Formula; Space group; System; Functional; Result
fluorite-type iron disilicide; -; +1.2% biaxial strain in the (001) plane; MS-PBEl; "near-Fermi-level density of states (DOS, window half-width ≈ 0.2 eV) 0.872 states/eV per atom; average vF 4.116 10⁵ m/s; energy relative to the unstrained structure 1.341 meV atom⁻¹; average in-plane normal stress (+ tensile, − compressive) 1.568 GPa"
intermetallic Mg4RhAg; P4/mmm, No. 123; at 3 GPa; r2SCAN; volumetric strain -4.117 %
hafnium copper germanide (HfCuGe); P-6m2, No. 187; -; HSE06; mean atomic volume 16.0 Å3/atom
ordered Ba0.5Ca0.5BiO2I; Amm2, No. 38; +2% biaxial strain in the (001) plane; HSE06; calculated electronic band gap 3.76 eV